Simulation summary

| formula | system | functional | remark | Ga 2p XPS binding energy shift vs. the mean over Ga atoms in the defect-free film [eV] |
|---|---|---|---|---|
| amorphous Ga-Zn oxide (Ga:Zn = 5:1) | Ga atom (with a share of the trapped electrons; neighbours O at 1.87, 1.90 and 1.91 Å; nearest metal Ga at 2.65 Å; 1.56 Å from the defect) at an O vacancy (charge 0; the missing O was bonded to 3 Ga; nearest metals Ga at 1.5 Å, Ga at 1.6 Å, Ga at 2.2 Å, Ga at 3.1 Å and Zn at 3.5 Å) | HSE06 ΔSCF on r2SCAN geometries | not checked against measurements; a learned potential made the glass | -1.06 |